BaPtInSn2 [Imm2] / HSE / lowest optical phonon frequency at Γ (imaginary shown as negative): 48.57 1/cm
orthorhombic AuAgLa4Mg6 [Fmm2] / GGA-PBEsol / lowest optical phonon frequency at Γ (imaginary shown as negative): 26.78 1/cm
Cs3TaSeTe3 [R3m] / GGA-PBEsol / lowest optical phonon frequency at Γ (imaginary shown as negative): 28.48 1/cm / average electronic part of the relative permittivity: 4.556 / polarization-averaged long-wavelength refractive index: 2.135
CsRbMg2P2 [P4mm] / r²SCAN / lowest optical phonon frequency at Γ (imaginary shown as negative): 65.43 1/cm / direction-averaged lattice contribution to the thermal conductivity at 300 K: 3.101 W m-1 K-1 / κ_lat ⊥ c at 300 K: 4.241 W m-1 K-1 / c-axis component of the lattice thermal conductivity tensor at 300 K: 0.821 W m-1 K-1 / directionally averaged lattice thermal conductivity at 300 K without isotope scattering: 3.136 W m-1 K-1
cubic ReO3, pressure: 6 GPa / GGA-PBEsol / lowest optical phonon frequency at Γ (imaginary shown as negative): 371.2 1/cm
tetragonal ZnFe2Ti3 [P4/mmm], pressure: 5 GPa / HSE / lowest optical phonon frequency at Γ (imaginary shown as negative): 123.9 1/cm
CuAu-ordered InCuS2, (110)-plane biaxial strain: -1.5% / DFT-LDA / lowest optical phonon frequency at Γ (imaginary shown as negative): 58.46 1/cm
rhombohedral Al4NP3 [R3m] / PET-OMAD-S (machine-learned potential) / lowest optical phonon frequency at Γ (imaginary shown as negative): 78.57 1/cm
tetragonal Cd2GeSe4 [I-42m], (001)-plane biaxial strain: +1.6% / GGA-PBEsol / lowest optical phonon frequency at Γ (imaginary shown as negative): 50.78 1/cm / average electronic part of the relative permittivity: 7.240 / polarization-averaged long-wavelength refractive index: 2.691
VCoGa2 [P4/mmm] / HSE / lowest optical phonon frequency at Γ (imaginary shown as negative): 158.7 1/cm
rhombohedral Ga2AuLa [R-3m], +3% biaxial strain parallel to (0001), zero out-of-plane strain / HSE / lowest optical phonon frequency at Γ (imaginary shown as negative): 62.01 1/cm
trigonal Ba2H3Br [P-3m1] / AM05 / lowest optical phonon frequency at Γ (imaginary shown as negative): 67.75 1/cm / average electronic part of the relative permittivity: 4.463 / polarization-averaged long-wavelength refractive index: 2.113 / Δn (n_e − n_o): -0.133
CuAu-ordered AlGaAs2, (100)-plane biaxial strain: -1.5% / GGA-PBEsol / lowest optical phonon frequency at Γ (imaginary shown as negative): 77.23 1/cm / direction-averaged lattice contribution to the thermal conductivity at 300 K: 35.81 W m-1 K-1 / κ_lat ⊥ c at 300 K: 37.69 W m-1 K-1 / c-axis component of the lattice thermal conductivity tensor at 300 K: 32.04 W m-1 K-1 / directionally averaged lattice thermal conductivity at 300 K without isotope scattering: 36.27 W m-1 K-1 [measured: unstrained Al0.5Ga0.5As (alloy, F-43m): thermal conductivity 11 W/(m K) (alloy)]
monoclinic GaAgSe2O8 [C2/m], -3% biaxial strain parallel to (001), zero out-of-plane strain / r²SCAN / lowest optical phonon frequency at Γ (imaginary shown as negative): 47.74 1/cm / average electronic part of the relative permittivity: 3.367 / polarization-averaged long-wavelength refractive index: 1.835
monoclinic Y2O3 [C2/m], uniaxially strained by +2.25% along [100], zero transverse strain / HSE / lowest optical phonon frequency at Γ (imaginary shown as negative): 90.28 1/cm
KNaLi2Te2 [P4mm] / PET-MAD-S 1.6 (machine-learned potential) / lowest optical phonon frequency at Γ (imaginary shown as negative): 69.41 1/cm
tetragonal HgNa2SiS4 [I-42m], uniaxially strained by -4.5% along [110], zero transverse strain / HSE / lowest optical phonon frequency at Γ (imaginary shown as negative): 39.33 1/cm
tetragonal Zn4S3Se [P-4m2] / r²SCAN / lowest optical phonon frequency at Γ (imaginary shown as negative): 68.36 1/cm / average electronic part of the relative permittivity: 5.670 / polarization-averaged long-wavelength refractive index: 2.381 / Δn (n_e − n_o): -0.004
orthorhombic Pd2WTi3 [Cmmm] / GGA-PBEsol / lowest optical phonon frequency at Γ (imaginary shown as negative): 100.8 1/cm
rhombohedral In2ZnSiO6 [R3] / r²SCAN / lowest optical phonon frequency at Γ (imaginary shown as negative): 112.0 1/cm / average electronic part of the relative permittivity: 4.072 / polarization-averaged long-wavelength refractive index: 2.018 / Δn (n_e − n_o): -0.064
rhombohedral FeB2 [R-3m] / MACE-MPA-0 (machine-learned potential) / lowest optical phonon frequency at Γ (imaginary shown as negative): 147.9 1/cm
trigonal InAl3As3Bi [P3m1] / GGA-PBEsol / lowest optical phonon frequency at Γ (imaginary shown as negative): 32.00 1/cm / direction-averaged lattice contribution to the thermal conductivity at 300 K: 10.85 W m-1 K-1 / κ_lat ⊥ c at 300 K: 13.10 W m-1 K-1 / c-axis component of the lattice thermal conductivity tensor at 300 K: 6.367 W m-1 K-1 / directionally averaged lattice thermal conductivity at 300 K without isotope scattering: 10.86 W m-1 K-1
tetragonal GaAsS4 [I-4], pressure: 1.5 GPa / r²SCAN / lowest optical phonon frequency at Γ (imaginary shown as negative): 98.96 1/cm / average electronic part of the relative permittivity: 5.781 / polarization-averaged long-wavelength refractive index: 2.404 / Δn (n_e − n_o): 0.083
BaWS4 [I41/amd] / HSE / lowest optical phonon frequency at Γ (imaginary shown as negative): -27.78 1/cm